Within PBEsol, D022 TaAl3 (space group I4/mmm) is found to have an a of 3.834 Å, a lattice parameter c of 8.513 Å, a mass per unit volume of 6.949 g/cc and a mean distance to the closest neighbouring atom of 2.711 Å. Experiment gives it a = 3.85 Å (TiAl3 type (DO22)) and a density of 7.02 g/cm³ (given as specific gravity).
beta-InSe (space group No. 194) was studied in r²SCAN+D3(BJ), where its a equals 4.021 Å, its lattice parameter c equals 16.95 Å, its mass per unit volume equals 5.422 g/cc and its mean distance to the closest neighbouring atom equals 2.644 Å. Experimentally, InSe (P63/mmc) has a = 4, c = 16.62 Å (β, exfoliated flakes, X-ray diffraction) and a density of 5.55 g/cm³ (hexagonal).
Within PBEsol, WC-type CrC (space group P-6m2) (-2% biaxial strain in the (0001) plane) is found to have an a of 2.619 Å, a lattice parameter c of 2.629 Å, a mass per unit volume of 6.808 g/cc, a mean distance to the closest neighbouring atom of 2.003 Å, a shortest Cr nearest-neighbour distance of 2.003 Å and a longest Cr–neighbour distance in the first coordination sphere of 2.003 Å.
RbLiBa2Cl6 (space group P4/mmm) (at 3 GPa) was studied in PBE, where its a equals 5.758 Å, its lattice parameter c equals 11.54 Å, its mass per unit volume equals 2.517 g/cc, its mean distance to the closest neighbouring atom equals 3.106 Å and its ⟨d⟩ from the Ba site to its 6 NNs equals 2.883 Å.